Computed values

Compound & Space group & System & Method & Result \\
\hline
Zn2ZrTi2SnO10 & Cm & - & GW (G0W0@r2SCAN) & theoretical energy gap 4.86 eV \\
WAl5 & P6322 & - & SCAN & electronic density of states near the Fermi level (within about 0.4 eV) 0.172 states/eV per atom \\
O2I & P21/c & neutral O vacancy (site 1 of 4), 24-atom cell, O-rich & rVV10 & defect formation energy 1.47 eV \\
SrHOI & P6_3mc & - & MACE-MPA-0 (machine-learned potential) & VRH shear modulus G 10.19 GPa; Young's modulus (Voigt–Reuss–Hill average) 27.74 GPa; elastic stiffness c11 55.76 GPa; elastic stiffness c12 26.82 GPa; elastic stiffness c13 18.89 GPa; elastic stiffness c33 60.52 GPa \\